Cd2Zn4SeS5 (P1) by MS-B86bl (remark: doubtful: it includes the strain energy of another functional's geometry) → mixing enthalpy with respect to Cc CdZn2Se3 and Cc CdZn2S3 3.543 meV atom⁻¹
CdZn2SeS2 (Cc) by SCAN (remark: doubtful: it includes the strain energy of another functional's geometry) → mixing enthalpy with respect to Cc CdZn2Se3 and Cc CdZn2S3 4.733 meV atom⁻¹